First-principles data

Formula & System & Theory & Zn-F distance (bond that the reaction forms) [Å] & Zn-F Mayer bond order (bond that the reaction forms) \\
\hline
reactant-side complex (gas-phase ligand exchange, Hf(C2H5)F3 + Zn(C2H5)2 → Hf(C2H5)2F2 + Zn(C2H5)F) & S = 0 & ωB97X-D3(BJ) & 2.69 & 0.06 \\